DFT results

## a-SiO2 slab with 4.1 surface OH per nm², reaction [C2H3O2]* + WCl5 → Cl* + [C2H3O2]WCl4 at a full inhibitor layer of acetic acid (bound by AcOH + OH* → C2H3O2* + H2O; 3.4 per nm²), less one molecule per cell,, in-plane cell area 1.45 nm², pressure of the gas 10 Pa
transition-state theory on HSE06-D3(BJ)//r2SCAN+rVV10 results
remark: not checked against measurements; an unconfirmed saddle; one patch of a glass that a learned potential made; the slab has a lower form; with estimated vibrations
log10(r_net / s⁻¹) per site at 250 °C, competing reactions neglected: -6.7
log10(r_net / s⁻¹) per site at 400 °C, competing reactions neglected: -5.4
log10(r_net / s⁻¹) per site at 550 °C, competing reactions neglected: -4.5

## m-ZrO2(-111) hydroxylated with 4.5 bridging OH nm⁻², reaction [C5H13O2Si]* + Ru(tmm)(CO)3 → [C5H13O2Si]Ru(tmm)(CO)2* + CO (Ru(tmm)(CO)3 = tricarbonyl(trimethylenemethane)ruthenium) at a full inhibitor layer of trimethoxy(propyl)silane (bound by Si(nPr)(OMe)3 + H* → SiC5H13O2* + CH4O; 2.3 per nm²), in-plane cell area 1.33 nm², pressure of the gas 10 Pa
transition-state theory on r2SCAN+rVV10 results
remark: not checked against measurements; from a constrained structure, not a true saddle; the final products' energy is unknown; with estimated vibrations
log10(r_net / s⁻¹) per site at 150 °C, competing reactions neglected: -48.8
log10(r_net / s⁻¹) per site at 250 °C, competing reactions neglected: -39.6
log10(r_net / s⁻¹) per site at 350 °C, competing reactions neglected: -33.3

## β-Si3N4(0001) surface terminated with 6.0 Si-H and 6.0 NH groups per nm², reaction Si-H* + HfCl4 → Si-HfCl3* + HCl, in-plane cell area 1.50 nm², pressure of the gas 10 Pa
transition-state theory on HSE06-D3(BJ)//r2SCAN+rVV10 results
remark: r2SCAN+rVV10 missed its lab check on sticking probabilities; with estimated vibrations
log10(r_net / s⁻¹) per site at 150 °C, competing reactions neglected: -17.7
log10(r_net / s⁻¹) per site at 250 °C, competing reactions neglected: -14.6
log10(r_net / s⁻¹) per site at 350 °C, competing reactions neglected: -12.4
log10(r_net / s⁻¹) per site at 450 °C, competing reactions neglected: -10.8

## bare W(110), reaction Ru(EtCp)2 → C14H17Ru* + H* (by C-H scission; Ru(EtCp)2 = bis(ethylcyclopentadienyl)ruthenium) at a full inhibitor layer of (dimethylamino)trimethylsilane (bound by SiMe3(NMe2) → SiC5H14N* + ½ H2; 2.0 per nm²), less one molecule per cell,, 1.48 nm² cell, gas at 10 Pa
transition-state theory on r2SCAN+rVV10 results
remark: not checked against measurements; other bonds change too; with estimated vibrations
log10(r_net / s⁻¹) per site at 150 °C, competing reactions neglected: 4.2
log10(r_net / s⁻¹) per site at 250 °C, competing reactions neglected: 4.1
log10(r_net / s⁻¹) per site at 350 °C, competing reactions neglected: 4.1